Simulation summary

EAM (force field) gives a (11-20)-oriented Ag3Pt surface [#166] (4.2 Å thick) a surface formation energy of 1.49 J/m^2.
PBEsol predicts that a (001)-oriented SnZr2 surface [#62] (9.1 Å thick) has a surface formation energy of 1.86 J/m^2.
r²SCAN predicts that a (110)-oriented SnZnRh surface [#216] (10.7 Å thick) has a surface formation energy of 1.10 J/m^2.
PBEsol predicts that a (100)-oriented Pt2PuSi2 surface [#129] (6.3 Å thick) (remark: not the ground state) has a surface formation energy of 1.56 J/m^2.